| compound | space group | system | functional | remark | result |
|---|---|---|---|---|---|
| tungstenite (tungsten disulfide) | P6_3/mmc | zirconium atom occupying a tungsten lattice site, substituted fraction x = 1/8 | LDA | doubtful | total spin moment per cell 0.003 μB |
| RaSrNiWO6 | F-43m | nitrogen atom occupying an oxygen lattice site, substituted fraction x = 1/24 | r²SCAN | not the ground state | substitution energy E_sub 4.82 eV |
| HfTiFe2Ir2Ga2 | P-4m2 | tin atom occupying a gallium lattice site (site 1 of 2), substituted fraction x = 1/8 | SCAN+rVV10 | doubtful: the moment doesn't fit the electron count, so bands are partly filled on this k-mesh | total spin moment per cell 0.803 μB; maximum local spin moment 1.117 μB |
| MgC5P2H16O9Cl2 | P-1 | neutral C vacancy (site 3 of 5), 70-atom cell, from the pure elements | MACE-MPA-0+D3(BJ) (machine-learned potential) | - | formation energy E_f 0.87 eV |